Within BLYP, Ag3Au3TaNbS8 (space group No. 21) is found to have a ΔHf of -0.5 eV atom⁻¹.
Within WC, cubic KTO ((110) in-plane biaxial strain of +1.5%, no out-of-plane cell relaxation) is found to have an elastic strain energy of 8.400 meV per atom and a mean biaxial stress (tension positive) of 6.889 GPa.
Within vdW-DF2, Cs3Na3H4F2 (space group No. 38) is found to have a hole eff. mass (directional harmonic avg.) of 1.506 m_e.
Cr2MoFe (space group No. 225) was studied in PBEsol (remark: not the ground state; doubtful), where its avg. Fermi velocity vF equals 1.875 10⁵ m/s.
Within PBEsol, BePb2SSe2 (space group No. 164) is found to have a lowest Γ-point phonon frequency excluding acoustic modes (imaginary reported as negative) of -83.93 1/cm.
Ni2Cu2Al (space group No. 139) ((001) biaxial strain, ε = -2%) was studied in r²SCAN+rVV10, where its average volume per atom equals 11 Å³ per atom.
Within r²SCAN, V2Fe3Al (space group P4/mmm) is found to have an a of 2.852 angstrom, a lattice parameter c of 8.579 angstrom, a ρ of 7.052 g/cc and a mean distance to the closest neighbouring atom of 2.443 angstrom.
Ta2RuRh (space group No. 225) was studied in LDA, where its average volume per atom equals 15 Å³ per atom.